compound, system, theory, remark, electron affinity [eV]
MgAl2H8, "sheet, +1.5% biaxial strain in its plane", r2SCAN, -, 2.93
WS2 (tungsten sulfide), nanosheet, PBE, -, 3.87
Hf3Se5S, "nanosheet, in-plane ε_xx = ε_yy = +2.4%", HSE06@PBE, -, 4.48
BiSbSe2Te, "sheet, +2% biaxial strain in its plane", SCAN, -, 5.13
WMoSe4, "sheet, on the lattice of WMoS4", rSCAN, -, 3.79
Bi3InSe3Te3, nanosheet, PBE, doubtful, 4.86
Tl4O3 (thallium oxide), "nanosheet, in-plane ε_xx = ε_yy = -1%", HSE06@PBE, -, 3.47
Na2H6SnO6, sheet, PBEsol+D3(BJ), -, 1.99